Calculated properties

## Ba2CdSeO6 (space group Fm-3m)
BEEF-vdW results
longitudinal sound velocity vl (polycrystalline): 5.305 km/s
transverse sound velocity vt of the polycrystalline aggregate: 2.958 km/s
θD from elastic constants: 403.5 K

## Cr3Au (space group Pm-3n)
PET-OMat-S (machine-learned potential) results
longitudinal sound velocity vl (polycrystalline): 4.532 km/s
transverse sound velocity vt of the polycrystalline aggregate: 2.104 km/s
θD from elastic constants: 290.8 K

## Mg2Al6N (space group Fm-3m)
PET-MAD-S 1.6 (machine-learned potential) results
remark: doubtful: the cell is unstable against strain in DFT
longitudinal sound velocity vl (polycrystalline): 5.353 km/s
transverse sound velocity vt of the polycrystalline aggregate: 1.633 km/s
θD from elastic constants: 220.3 K

## hcp rubidium
PBEsol results
longitudinal sound velocity vl (polycrystalline): 1.536 km/s
transverse sound velocity vt of the polycrystalline aggregate: 0.654 km/s
θD from elastic constants: 49.74 K
expt.: Rb (bcc, Im-3m): longitudinal speed of sound = 1.43 km/s (293 K), transverse speed of sound = 770 m/s, or 0.77 km/s; Rb (phase not stated): Debye temperature = 56 K (low temperature limit)

## Sb2AsTe (space group C2/m)
r2SCAN results
longitudinal sound velocity vl (polycrystalline): 3.497 km/s
transverse sound velocity vt of the polycrystalline aggregate: 1.476 km/s
θD from elastic constants: 163.8 K

## InAlO3 (space group Pm-3m)
SevenNet-0 (machine-learned potential) results
longitudinal sound velocity vl (polycrystalline): 6.746 km/s
transverse sound velocity vt of the polycrystalline aggregate: 3.344 km/s
θD from elastic constants: 514.4 K

## Pd5Ni7 (space group Cmmm)
r2SCAN results
longitudinal sound velocity vl (polycrystalline): 5.107 km/s
transverse sound velocity vt of the polycrystalline aggregate: 2.557 km/s
θD from elastic constants: 366.5 K

## Ru2Pt2PdMn2Ni (space group C2/m), fixed Fe2Pt2PdMn2Ni cell
PBEsol results
longitudinal sound velocity vl (polycrystalline): 5.656 km/s
transverse sound velocity vt of the polycrystalline aggregate: 3.119 km/s
θD from elastic constants: 439.4 K

## Cu3Au-type Pt3Ge
SevenNet-l3i5 (machine-learned potential) results
longitudinal sound velocity vl (polycrystalline): 4.016 km/s
transverse sound velocity vt of the polycrystalline aggregate: 1.700 km/s
θD from elastic constants: 228.9 K

## LuV4Cu3O12 (space group Im-3)
PBEsol results
remark: doubtful
longitudinal sound velocity vl (polycrystalline): 7.743 km/s
transverse sound velocity vt of the polycrystalline aggregate: 4.168 km/s
θD from elastic constants: 655.3 K

## Nb3NiO8 (space group Cm)
PBEsol results
longitudinal sound velocity vl (polycrystalline): 6.740 km/s
transverse sound velocity vt of the polycrystalline aggregate: 3.299 km/s
θD from elastic constants: 470.4 K

## WCo4Pt (space group F-43m)
MACE-MPA-0 (machine-learned potential) results
longitudinal sound velocity vl (polycrystalline): 5.422 km/s
transverse sound velocity vt of the polycrystalline aggregate: 2.811 km/s
θD from elastic constants: 408.2 K

## NpPt2 (space group Fd-3m)
PET-OMat-S (machine-learned potential) results
longitudinal sound velocity vl (polycrystalline): 3.530 km/s
transverse sound velocity vt of the polycrystalline aggregate: 1.759 km/s
θD from elastic constants: 220.3 K

## MoAu3Te4 (space group P-43m)
MACE-MPA-0 (machine-learned potential) results
longitudinal sound velocity vl (polycrystalline): 1.961 km/s
transverse sound velocity vt of the polycrystalline aggregate: 0.980 km/s
θD from elastic constants: 104.3 K

## RuAuP (space group F-43m)
PET-OMat-S (machine-learned potential) results
longitudinal sound velocity vl (polycrystalline): 4.403 km/s
transverse sound velocity vt of the polycrystalline aggregate: 1.817 km/s
θD from elastic constants: 244.3 K

## CoAg5 (space group Cmmm)
PBEsol results
remark: not the ground state
longitudinal sound velocity vl (polycrystalline): 4.099 km/s
transverse sound velocity vt of the polycrystalline aggregate: 1.905 km/s
θD from elastic constants: 254.8 K

## Pd7Ge (space group Fm-3m)
GFN1-xTB (tight binding) results
longitudinal sound velocity vl (polycrystalline): 3.752 km/s
transverse sound velocity vt of the polycrystalline aggregate: 1.146 km/s
θD from elastic constants: 156.4 K

## VGe2 (vanadium digermanide) (space group I4/mmm)
r2SCAN results
longitudinal sound velocity vl (polycrystalline): 6.311 km/s
transverse sound velocity vt of the polycrystalline aggregate: 3.915 km/s
θD from elastic constants: 527.3 K

## MnB2 (space group P6/mmm), on the lattice of NbB2
PBEsol results
longitudinal sound velocity vl (polycrystalline): 5.091 km/s
transverse sound velocity vt of the polycrystalline aggregate: 3.460 km/s
θD from elastic constants: 538.2 K
expt.: unstrained MnB2 (P6/mmm): Debye temperature = 630 K (calorimetric, low-temperature heat capacity)

## MgTaCo2 (space group Fm-3m)
EAM (force field) results
longitudinal sound velocity vl (polycrystalline): 4.539 km/s
transverse sound velocity vt of the polycrystalline aggregate: 2.012 km/s
θD from elastic constants: 272.7 K

## Cu2MnHfS4 (space group Fmm2)
r2SCAN results
longitudinal sound velocity vl (polycrystalline): 4.465 km/s
transverse sound velocity vt of the polycrystalline aggregate: 1.942 km/s
θD from elastic constants: 239.8 K

## TaMnAu6 (space group C2/m)
PBEsol results
longitudinal sound velocity vl (polycrystalline): 3.682 km/s
transverse sound velocity vt of the polycrystalline aggregate: 1.604 km/s
θD from elastic constants: 211.2 K

## Hf3Pt (space group Pm-3n)
MACE-MPA-0 (machine-learned potential) results
longitudinal sound velocity vl (polycrystalline): 3.268 km/s
transverse sound velocity vt of the polycrystalline aggregate: 1.230 km/s
θD from elastic constants: 153.8 K

## CoPtAs (space group F-43m)
PET-OMat-S (machine-learned potential) results
longitudinal sound velocity vl (polycrystalline): 4.123 km/s
transverse sound velocity vt of the polycrystalline aggregate: 1.492 km/s
θD from elastic constants: 203.2 K